Simulation summary

1. monoclinic Sc2Ga3Si2 (space group C2/m): DFT (r2SCAN) shear modulus 63.9 GPa, Young's modulus 156 GPa, Poisson ratio 0.22, density 4.96 g/cm³, hydrostatic bulk modulus 91.9 GPa, universal anisotropy index 0.17
2. orthorhombic RbCuMgSe2 (space group Cmme): r²SCAN+rVV10 field gradient Vzz (Se) 5.74 ×10²¹ V/m², field gradient's asymmetry (Se) 0.79